DFT results

Formula & Symmetry & System & Functional & Remark & WF [eV] \\
\hline
Zn4Pt2Ba & P42/mnm, #136 & (1 0 0) face, 7.9 Å film & r2SCAN+D3(BJ) & - & 3.8 \\
CuHfSc2 & - & thin film exposing the (110) face, about 9 Å thick (on the ordered crystal's own axes), with Au for the outermost Cu & PBEsol & - & 3.5 \\
RhMnTiGe & - & thin film exposing the (110) face, about 13 Å thick & r²SCAN & doubtful & 4.5 \\
SnCe & P63/mmc, #194 & (10-10) face, 15.1 Å film & r²SCAN & - & 4.3 \\
Au2V3 & I4/mmm, #139 & (1 1 0) face, 6.5 Å film & r²SCAN & - & 4.7 \\
Al3ZnLa3Si2 & P-62m, #189 & (10-10) face, 12.5 Å film & r2SCAN+SOC & - & 2.4 \\
CuSr2O2ClI & I4mm, #107 & (1 0 0) face, 4.0 Å film & HSE06 & - & 5.3 \\
Sr2PtZn & Amm2 & (010) surface, 6.7 Å film & PBEsol & - & 3.2 \\
Al5Rh4Nb & P4/mmm, #123 & (1 1 0) face, 8.3 Å film & PBEsol & - & 4.7 \\
PdRhScMg & F-43m, #216 & (1 1 0) face, 4.5 Å film & PBEsol & - & 3.9 \\
Mg3Hf3Zr & P63/m & (0001) surface, 7.4 Å film & r²SCAN & - & 4.0 \\
Al3Pd2Co & P4/mmm, #123 & (1 0 1) face, 11.1 Å film & HSE06 & doubtful & 4.4 \\
tantalum diarsenide & - & thin film exposing the (101) face, about 10 Å thick, with Si for the outermost As & PBEsol & - & 4.9 \\
Al3PtCo2Zr3 & P-62m, #189 & (10-10) face, 18.0 Å film & PBEsol & - & 3.8 \\
Cu2RhBa & R3m, #160 & (11-20) face, 8.6 Å film & LDA & - & 3.3 \\
Zn3PtBa & Cmc21, #36 & (0 1 0) face, 18.0 Å film & vdW-DF-C09 & doubtful: the cells may differ in a second way, such as a distortion that only some of them made, so their differences needn't come from the stated change & 1.7 \\